Computed values

Formula, Symmetry, System, Method, Remark, Result
orthorhombic VOBr2, "Immm, #71", "free-standing 2D crystal, 3-layer", LDA+U, -, ionization energy 6.65 eV
Sr2ZnPAs, -, "(100) film, about 14 Å thick (on the ordered crystal's own axes), with Bi for the outermost P", HSE12+SOC, doubtful: this k-mesh is coarse for a metal, work function 3.13 eV
orthorhombic ScMo5, "Cmmm, #65", -, DFT-PBEsol, -, bulk modulus 220 GPa
tetragonal AuCu5Ga2, "I4/mmm, #139", "neutral Cu-on-Ga antisite (CuGa), 32-atom cell, μ_i = μ_i(pure element)", r2SCAN+SOC, doubtful: it includes the strain energy of another functional's geometry, formation energy 0.25 eV
rhombohedral CoCu6Al, "R-3m, #166", -, DFT-r2SCAN, -, lowest optical phonon at the zone centre (negative if imaginary) 100.1 cm⁻¹
trigonal Y4Cu3AgSe8, "P3m1, #156", -, MACE-MPA-0 (machine-learned potential), -, bulk modulus 59 GPa
WRh3, Pm-3m, "(311) surface, 10.4 Å film", DFT-HSE06, doubtful: it includes the strain energy of another functional's geometry, surface energy 2.86 J/m²
cubic TiNb2Mo(110) surface, "F-43m, #216", 4.5 Å thin film, BLYP, doubtful: it includes the strain energy of another functional's geometry, surface energy 1.56 J/m²
Ca2WO5, C2, -, DFT-HSE06, -, calculated smallest direct gap 5.367 eV
monoclinic Co3Al4, "C2/m, #12", -, N12, -, density of states within about 0.4 eV of the Fermi level 0.695 states/eV per atom
cubic ScCoNiGa, "F-43m, #216", -, rMS-RPBEl, -, density of states within about 0.4 eV of the Fermi level 0.347 states/eV per atom; spin polarisation near the Fermi level 49.58 %; largest spin moment on one atom 1.126 μB
tetragonal Sc3Au2Cu(110) surface, "P4/mmm, #123", 9.4 Å thin film, r2SCAN+SOC, -, density of states within about 0.2 eV of the Fermi level 0.823 states/eV per atom
tetragonal Co3Cu(110) surface, "P4/mmm, #123", 8.7 Å thin film, DFT-HSE06, "doubtful: the cells may be in different spin or electronic states, so their differences needn't come from the stated change", work function 4.06 eV
trigonal InAl2PAs2, "P3m1, #156", "substitutional Sn on the Al site (SnAl) (site 4 of 4), 1 in every 16 substituted", DFT-PBEsol, "doubtful: the moment doesn't fit the electron count, so bands are partly filled on this k-mesh", net spin moment of the cell 0.556 μB; largest spin moment on one atom 0.072 μB
monoclinic Ca2PdNiAs4, "Pm, #6", -, DFT-r2SCAN, -, volume 19.8 Å³ per atom
cubic RhGaSb, "F-43m, #216", "neutral Ga-on-Sb antisite (GaSb), periodic cell with 24 atoms", DFT-r2SCAN, -, mean outward shift of the defect site's first shell of neighbours -0.033 Å; largest shift of a host atom 0.080 Å
Pt2Ni, I4/mmm, "(001) surface, 16.5 Å film", DFT-r2SCAN, -, density of states within about 0.2 eV of the Fermi level 0.864 states/eV per atom; spin polarisation near the Fermi level -56.60 %; largest spin moment on one atom 1.121 μB; orbital moment of the most magnetic element 0.023 μB
tetragonal MgNiSi, "P4/nmm, #129", "neutral Si-on-Mg antisite (SiMg), periodic cell with 48 atoms", DFT-HSE06, -, density of states within about 0.4 eV of the Fermi level 0.356 states/eV per atom
Hf6Sb2As, -, "film with its surfaces parallel to the (10-10) planes, thickness ≈ 13 Å, indices referred to the ordered cell, Zr substituted for the outermost Hf", DFT-PBEsol, -, work function 3.93 eV
monoclinic Nb4W2C5, "C2, #5", -, DFT-HSE06, -, density of states within about 0.4 eV of the Fermi level 0.306 states/eV per atom
hexagonal Hf2AuN, "P6_3/mmc, #194", -, DFT-PBEsol, -, density of states within about 0.4 eV of the Fermi level 0.470 states/eV per atom
monoclinic GeTe2(001) surface, "C2/c, #15", 20.1 Å thin film, DFT-r2SCAN, -, mean distance to the nearest neighbour 2.605 Å; distance between the film's outermost nuclei 18.26 Å; shortest distance between two atoms 2.581 Å
rhombohedral CaCr2HfO6, "R3, #146", "neutral missing Cr atom (VCr) (site 2 of 2), 40-atom cell, μ_i = μ_i(pure element)", DFT-PBEsol, -, formation energy 3.48 eV
HfU3N4, Pm-3m, -, DFT (LDA), -, formation energy -1.64 eV per atom